Calculations on MgHg2Te3 [Cc, No. 9] (temperature: 300, mass of: Hg, mass: 24.3) with Boltzmann equation in r2SCAN+rVV10, with Hg's mass set to 24.3 yield a r²SCAN BTE mode-averaged phonon linewidth normalized by frequency at 300 K with mass substitution on one element of 9.46 %.

Calculations on SrGe4O9 [P321, No. 150] (temperature: 300, mass of: Sr, mass: 10.0) with Boltzmann equation in r2SCAN, with Sr's mass set to 10 yield a r²SCAN BTE mode-averaged phonon linewidth normalized by frequency at 300 K with mass substitution on one element of 2.19 %, a share of κ_lat due to interband phonon tunnelling at 300 K (r2SCAN, Boltzmann equation, mass substitution on one element) of 28.85 %, a four-phonon contribution to the total scattering rate of heat-carrying phonons at 300 K with one element's mass modified (BTE, r2SCAN) of 16.9 % and a phonon MFP at 50% κL accumulation at 300 K from the r2SCAN BTE with the atomic mass of one element modified of 9.2 nm.

With Boltzmann equation in r2SCAN, with Mg's mass set to 61, we obtain for YbMg2Bi2 [P-3m1] (temperature: 300, mass of: Mg, mass: 61.0) a r²SCAN BTE mode-averaged phonon linewidth normalized by frequency at 300 K with mass substitution on one element of 1.38 %, a share of κ_lat due to interband phonon tunnelling at 300 K (r2SCAN, Boltzmann equation, mass substitution on one element) of 2.19 %, a four-phonon contribution to the total scattering rate of heat-carrying phonons at 300 K with one element's mass modified (BTE, r2SCAN) of 12.4 % and a phonon MFP at 50% κL accumulation at 300 K from the r2SCAN BTE with the atomic mass of one element modified of 19.2 nm.

Calculations on Mg2VO3 [P-3m1, No. 164] (temperature: 300, mass of: O, mass: 21.9) with Boltzmann equation in r2SCAN, with O's mass set to 21.9 yield a r²SCAN BTE mode-averaged phonon linewidth normalized by frequency at 300 K with mass substitution on one element of 0.45 %, a share of κ_lat due to interband phonon tunnelling at 300 K (r2SCAN, Boltzmann equation, mass substitution on one element) of 0.83 %, a four-phonon contribution to the total scattering rate of heat-carrying phonons at 300 K with one element's mass modified (BTE, r2SCAN) of 11.2 % and a phonon MFP at 50% κL accumulation at 300 K from the r2SCAN BTE with the atomic mass of one element modified of 27.6 nm.

Calculations on Pd2InO4 [I41/a, No. 88] (temperature: 300, mass of: In, mass: 40.0) with Boltzmann equation in r2SCAN, with In's mass set to 40 yield a r²SCAN BTE mode-averaged phonon linewidth normalized by frequency at 300 K with mass substitution on one element of 1.26 %, a share of κ_lat due to interband phonon tunnelling at 300 K (r2SCAN, Boltzmann equation, mass substitution on one element) of 4.22 %, a four-phonon contribution to the total scattering rate of heat-carrying phonons at 300 K with one element's mass modified (BTE, r2SCAN) of 9.7 % and a phonon MFP at 50% κL accumulation at 300 K from the r2SCAN BTE with the atomic mass of one element modified of 33.5 nm.

Calculations on wolframite NiWO4 (temperature: 300, mass of: W, mass: 58.7) with Boltzmann equation in r2SCAN, with W's mass set to 58.7 yield a r²SCAN BTE mode-averaged phonon linewidth normalized by frequency at 300 K with mass substitution on one element of 1.50 %, a share of κ_lat due to interband phonon tunnelling at 300 K (r2SCAN, Boltzmann equation, mass substitution on one element) of 3.47 %, a four-phonon contribution to the total scattering rate of heat-carrying phonons at 300 K with one element's mass modified (BTE, r2SCAN) of 4.0 % and a phonon MFP at 50% κL accumulation at 300 K from the r2SCAN BTE with the atomic mass of one element modified of 27.9 nm.

Calculations on BaSi4O9 [P321, No. 150] (temperature: 300, mass of: Ba, mass: 87.6) with Boltzmann equation in r2SCAN, with Ba's mass set to 87.6 yield a r²SCAN BTE mode-averaged phonon linewidth normalized by frequency at 300 K with mass substitution on one element of 0.81 %, a share of κ_lat due to interband phonon tunnelling at 300 K (r2SCAN, Boltzmann equation, mass substitution on one element) of 10.53 %, a four-phonon contribution to the total scattering rate of heat-carrying phonons at 300 K with one element's mass modified (BTE, r2SCAN) of 5.2 % and a phonon MFP at 50% κL accumulation at 300 K from the r2SCAN BTE with the atomic mass of one element modified of 32.1 nm.

Calculations on Ag2CrO2 [P-3m1, No. 164] (temperature: 300, mass of: Ag, mass: 300.0) with Boltzmann equation in r2SCAN, with Ag's mass set to 300 yield a r²SCAN BTE mode-averaged phonon linewidth normalized by frequency at 300 K with mass substitution on one element of 2.12 %, a share of κ_lat due to interband phonon tunnelling at 300 K (r2SCAN, Boltzmann equation, mass substitution on one element) of 0.36 %, a four-phonon contribution to the total scattering rate of heat-carrying phonons at 300 K with one element's mass modified (BTE, r2SCAN) of 9.1 % and a phonon MFP at 50% κL accumulation at 300 K from the r2SCAN BTE with the atomic mass of one element modified of 35.5 nm.

Calculations on Sc2GaP [Cmcm, No. 63] (temperature: 300, grain: 20, mass of: Ga, mass: 209.0) with Boltzmann equation in r2SCAN+rVV10, with Ga's mass set to 209 yield a r²SCAN BTE mode-averaged phonon linewidth normalized by frequency at 300 K with mass substitution on one element of 0.64 %, a share of κ_lat due to interband phonon tunnelling at 300 K (r2SCAN, Boltzmann equation, mass substitution on one element) of 0.97 %, a four-phonon contribution to the total scattering rate of heat-carrying phonons at 300 K with one element's mass modified (BTE, r2SCAN) of 9.4 % and a phonon MFP at 50% κL accumulation at 300 K from the r2SCAN BTE with the atomic mass of one element modified of 36.0 nm.

With Boltzmann equation in r2SCAN, with Ge's mass set to 118.7, we obtain for Ca3Ga2Ge2SiO12 [I41/acd] (temperature: 300, mass of: Ge, mass: 118.7) a r²SCAN BTE mode-averaged phonon linewidth normalized by frequency at 300 K with mass substitution on one element of 1.35 %, a share of κ_lat due to interband phonon tunnelling at 300 K (r2SCAN, Boltzmann equation, mass substitution on one element) of 12.00 %, a four-phonon contribution to the total scattering rate of heat-carrying phonons at 300 K with one element's mass modified (BTE, r2SCAN) of 3.9 % and a phonon MFP at 50% κL accumulation at 300 K from the r2SCAN BTE with the atomic mass of one element modified of 87.6 nm.

With Boltzmann equation in r2SCAN+rVV10, with Ga's mass set to 7, we obtain for Hf2GaC [P63/mmc, No. 194] (temperature: 300, mass of: Ga, mass: 7.0) a r²SCAN BTE mode-averaged phonon linewidth normalized by frequency at 300 K with mass substitution on one element of 0.53 %, a share of κ_lat due to interband phonon tunnelling at 300 K (r2SCAN, Boltzmann equation, mass substitution on one element) of 0.17 %, a four-phonon contribution to the total scattering rate of heat-carrying phonons at 300 K with one element's mass modified (BTE, r2SCAN) of 12.1 % and a phonon MFP at 50% κL accumulation at 300 K from the r2SCAN BTE with the atomic mass of one element modified of 146.6 nm.

Calculations on GdAgTe2 [P-421m] (temperature: 300, grain: 20, mass of: Ag, mass: 197.0) with Boltzmann equation in r2SCAN, with Ag's mass set to 197 yield a r²SCAN BTE mode-averaged phonon linewidth normalized by frequency at 300 K with mass substitution on one element of 6.04 %, a share of κ_lat due to interband phonon tunnelling at 300 K (r2SCAN, Boltzmann equation, mass substitution on one element) of 17.89 %, a four-phonon contribution to the total scattering rate of heat-carrying phonons at 300 K with one element's mass modified (BTE, r2SCAN) of 13.1 % and a phonon MFP at 50% κL accumulation at 300 K from the r2SCAN BTE with the atomic mass of one element modified of 18.7 nm.

With Boltzmann equation in r2SCAN, with N's mass set to 42, we obtain for Nb3N2 [R-3c, No. 167] (temperature: 300, mass of: N, mass: 42.0) a r²SCAN BTE mode-averaged phonon linewidth normalized by frequency at 300 K with mass substitution on one element of 0.28 %, a share of κ_lat due to interband phonon tunnelling at 300 K (r2SCAN, Boltzmann equation, mass substitution on one element) of 0.54 %, a four-phonon contribution to the total scattering rate of heat-carrying phonons at 300 K with one element's mass modified (BTE, r2SCAN) of 2.7 % and a phonon MFP at 50% κL accumulation at 300 K from the r2SCAN BTE with the atomic mass of one element modified of 75.5 nm.

Calculations on KAsO3 [P-1] (temperature: 300, mass of: K, mass: 7.0) with Boltzmann equation in r2SCAN, with K's mass set to 7 yield a r²SCAN BTE mode-averaged phonon linewidth normalized by frequency at 300 K with mass substitution on one element of 8.62 %.

Calculations on Cd2Sn2Bi3P [C2, No. 5] (temperature: 300, mass of: Bi, mass: 121.8) with Boltzmann equation in r2SCAN+rVV10, with Bi's mass set to 121.8 yield a r²SCAN BTE mode-averaged phonon linewidth normalized by frequency at 300 K with mass substitution on one element of 2.95 %, a share of κ_lat due to interband phonon tunnelling at 300 K (r2SCAN, Boltzmann equation, mass substitution on one element) of 6.28 %, a four-phonon contribution to the total scattering rate of heat-carrying phonons at 300 K with one element's mass modified (BTE, r2SCAN) of 25.0 % and a phonon MFP at 50% κL accumulation at 300 K from the r2SCAN BTE with the atomic mass of one element modified of 11.7 nm.